Computed values

Task: estimate the PBEsol result for the (11-20) surface of PtPdAgB (R3m) (7.7 Å film).
Answer: surface energy 1.59 J/m²

Q: What does PET-MAD-S 1.6 (machine-learned potential) give for the (100) surface of TaMoSi (Pnma) (13.6 Å film)?
A: The surface energy is 3.30 J/m².

Q: What does LDA give for a (100)-oriented surface of orthorhombic Al1 As1 Ga2 N2 (Imm2) (6.8 Å thick layer) (remark: doubtful: it includes the strain energy of another functional's geometry)?
A: The surface energy is 1.09 J/m².

Task: estimate the PBEsol result for the (001) surface of AuIn (Cmcm) (8.5 Å film).
Answer: surface energy 0.92 J/m²

Task: estimate the HSE06 result for a (001)-oriented surface of monoclinic Co1 Cr2 Te4 (C2/m) (11.6 Å thick layer) (remark: doubtful: it includes the strain energy of another functional's geometry).
Answer: surface energy 0.90 J/m²

Task: estimate the r²SCAN result for a (110)-oriented surface of B2 LaTl (5.5 Å thick layer).
Answer: surface energy 0.75 J/m²

Task: estimate the PET-OMat-S (machine-learned potential) result for a (001)-oriented surface of orthorhombic Fe2 Ni1 (Cmcm) (8.5 Å thick layer).
Answer: surface energy 2.41 J/m²

Q: What does PET-OMAD-S (machine-learned potential) give for a (001)-oriented surface of monoclinic Ca1 Ge1 Pt1 (P21/c) (10.5 Å thick layer)?
A: The surface energy is 1.25 J/m².

Task: estimate the r²SCAN result for the (001) surface of Ba2Pb (Pnma) (15.9 Å film).
Answer: surface energy 0.73 J/m²

Task: estimate the HSE06 result for a (010)-oriented surface of monoclinic Ge2 Sc2 Se5 (Cm) (8.2 Å thick layer).
Answer: surface energy 0.26 J/m²

Q: What does TM give for a (100)-oriented surface of orthorhombic Lu1 O3 Sc1 (Pnma) (8.4 Å thick layer) (remark: doubtful: it includes the strain energy of another functional's geometry)?
A: The surface energy is 1.58 J/m².

Q: What does PBEsol give for a (001)-oriented surface of cubic Co1 S1 Se1 (P213) (5.6 Å thick layer)?
A: The surface energy is 0.63 J/m².

Task: estimate the HSE06 result for the (110) surface of Ra2LaOsO6 (Fm-3m) (12.2 Å film) (remark: not the ground state; doubtful: it includes the strain energy of another functional's geometry).
Answer: surface energy 1.18 J/m²

Q: What does r²SCAN give for a (10-10)-oriented surface of trigonal Bi2 S1 Y3 (P-3m1) (14.6 Å thick layer)?
A: The surface energy is 1.18 J/m².

Task: estimate the r²SCAN result for a (100)-oriented surface of monoclinic Cs3 I5 Rb2 (C2/m) (15.3 Å thick layer).
Answer: surface energy 0.23 J/m²

Q: What does HSE06 give for a (001)-oriented surface of tetragonal Ti4 Zr1 (I4/m) (8.3 Å thick layer) (remark: doubtful: it includes the strain energy of another functional's geometry)?
A: The surface energy is 1.71 J/m².

Task: estimate the r²SCAN+SOC result for a (110)-oriented surface of tetragonal Pt3 Ru1 Y4 (P4/mmm) (12.1 Å thick layer) (remark: doubtful: it includes the strain energy of another functional's geometry).
Answer: surface energy 1.31 J/m²

Task: estimate the PBEsol result for the (101) surface of Tl2PtCl4Br2 (I4/mmm) (22.8 Å film).
Answer: surface energy 0.06 J/m²

Task: estimate the HSE12s result for a (010)-oriented surface of orthorhombic C1 Ge1 Si1 Sn1 (Pmm2) (5.6 Å thick layer) (remark: doubtful: it includes the strain energy of another functional's geometry).
Answer: surface energy 1.32 J/m²

Q: What does LDA give for a (101)-oriented surface of tetragonal Ga1 Ru4 Y5 (P4/mmm) (13.3 Å thick layer) (remark: doubtful: it includes the strain energy of another functional's geometry)?
A: The surface energy is 1.93 J/m².

Q: What does optB88-vdW give for the (001) surface of RuAsTe (P21/c) (14.7 Å film) (remark: doubtful: it includes the strain energy of another functional's geometry)?
A: The surface energy is 1.22 J/m².

Task: estimate the HISS result for a (11-20)-oriented surface of rhombohedral Au4 Ga1 Sc2 Zn1 (R-3m) (11.5 Å thick layer) (remark: doubtful: it includes the strain energy of another functional's geometry).
Answer: surface energy 1.08 J/m²

Q: What does PBEsol give for a (11-20)-oriented surface of rhombohedral C1 Cd1 N2 (R-3m) (8.8 Å thick layer)?
A: The surface energy is 0.49 J/m².

Task: estimate the PET-OMat-S (machine-learned potential) result for a (010)-oriented surface of orthorhombic Si3 Ti2 V1 (Amm2) (5.6 Å thick layer).
Answer: surface energy 2.00 J/m²

Q: What does PBEsol give for a (010)-oriented surface of monoclinic Hg1 Pb5 Te6 (C2/m) (13.5 Å thick layer)?
A: The surface energy is 0.28 J/m².

Q: What does r²SCAN give for a (110)-oriented surface of orthorhombic In2 S1 Te1 (Pmn21) (12.5 Å thick layer)?
A: The surface energy is 0.21 J/m².

Task: estimate the vdW-DF-C09 result for the (11-20) surface of Ir2RhCo3 (P3m1) (5.3 Å film) (remark: doubtful: it includes the strain energy of another functional's geometry).
Answer: surface energy 3.34 J/m²

Q: What does r²SCAN give for a (101)-oriented surface of rutile WO2 (4.7 Å thick layer)?
A: The surface energy is 1.32 J/m².

Task: estimate the TM result for a (001)-oriented surface of monoclinic Pt1 S1 Te1 (P21/m) (13.4 Å thick layer) (remark: doubtful: it includes the strain energy of another functional's geometry).
Answer: surface energy 1.05 J/m²

Q: What does PET-MAD-S 1.6 (machine-learned potential) give for a (311)-oriented surface of cubic Ra2 Si1 (Fm-3m) (9.7 Å thick layer)?
A: The surface energy is 0.38 J/m².

Task: estimate the HISS result for a (010)-oriented surface of orthorhombic Ag1 K2 S4 V1 (Fddd) (12.8 Å thick layer) (remark: doubtful: it includes the strain energy of another functional's geometry).
Answer: surface energy 0.21 J/m²

Task: estimate the MACE-MPA-0 (machine-learned potential) result for a (010)-oriented surface of orthorhombic Al1 Cu5 Pt6 (Cmmm) (11.7 Å thick layer).
Answer: surface energy 1.67 J/m²